{"compound": "clean m-HfO2(-111)", "system": "surface Hf atom (bonded to 6 O, and to F of the adsorbate; 1.2 Å below the adsorbate-free surface's top heavy atom) beside intact adsorbed SF6, coverage 0.76 per nm²", "method": "HSE06 ΔSCF on r2SCAN+rVV10 geometries", "remark": "its lab check passed, but had no case like this; less sure for a transition metal in a compound", "hafnium 4f7/2 core-electron binding energy shift (ΔCEBE) from the same level in the substrate [eV]": 0.32}